First-principles data

Q: What does LAK on r2SCAN geometries give for an O atom (bonded to 2 In, 1 Ga and 1 Zn; 3.25 Å from the defect) at an O vacancy holding two H (charge +2; as one H on metal and a hydroxyl; the missing O was bonded to 3 In and 1 Zn; nearest metals Zn at 1.9 Å, In at 2.1 Å, In at 2.2 Å, Ga at 3.7 Å and In at 3.8 Å) in amorphous phase of In-Ga-Zn-O with 2:1:2 cation stoichiometry (remark: such values missed their lab check; a learned potential made the glass; the sign means little, as η is near 1)?
A: The ¹⁷O C_Q is -2.61 MHz.

Task: estimate the LAK on r2SCAN geometries result for MgZnO2 (Pmc21) with Ga on 6.25% of the Mg sites (1.3×10²¹ cm⁻³) (ordered alloy, periodic array of neutral dopants, at the undoped r2SCAN lattice, no spin-orbit coupling) (remark: the same calculation in HSE06 missed its lab check).
Answer: a-axis optical effective mass of the pure host with the Fermi level rigidly shifted to give the same electron density 0.496 m_0, m*_opt along b (rigid-band model of the undoped host at the same electron density) 0.514 m_0 and optical effective mass along the c axis (undoped host, rigid bands, same electron concentration) 0.505 m_0

Task: estimate the ωB97M-V/SMD//B3LYP-D4 with no outer waters result for [WF₅(H₂O)]⁻(aq) (six-coordinate octahedral, total spin 1).
Answer: W IAO atomic charge 1.93 e, mean IAO charge of the coordinated fluorine atoms -0.62 e, net IAO charge on the coordinated water molecule 0.19 e, intrinsic atomic orbital (IAO) charge of the most positive hydrogen 0.445 e and W atomic spin density 1.78

Q: What does PBEsol ΔSCF on r2SCAN+rVV10 geometries give for an F atom (bonded to C; one of 6 alike) of intact adsorbed hexafluoroacetylacetone (enol) on clean (110) surface of tantalum (surface concentration Γ = 0.81 nm⁻²) (remark: not checked against measurements)?
A: The core-level F 1s binding-energy shift (relative to F bonded to C in gaseous Hhfac, a mean over 6 such atoms, after adding the adsorbate-free surface's work function) is -1.89 eV.